DFT results

- InGaZnO₄ in a low-density amorphous state at 4.75 g/cm³, O atom (bonded to 1 In, 1 Ga and 1 Zn; 2.91 Å from the defect) at interstitial H (charge -1; as a hydroxyl; nearest metals Ga at 2.5 Å, Zn at 2.7 Å, In at 2.8 Å, In at 3.1 Å and In at 3.1 Å): HSE06 on r2SCAN geometries (remark: such values missed their lab check; a learned potential made the glass; metals trap two of the electrons, and in HSE06 such forms are almost never as stable as charge +1; includes a lasting rearrangement of the glass; the sign means little, as η is near 1) ¹⁷O C_Q 5.36 MHz